r²SCAN predicts that hexagonal close-packed ruthenium (0001) with 4.0 × 10¹⁸ chlorine atoms per m², deposited randomly and annealed (mean of 2 samples, 101 Å² surface cell) (remark: the samples are probably one ordered structure) has a mean Ru–Cl bond distance across the interface between added atoms and substrate of 2.49 Å.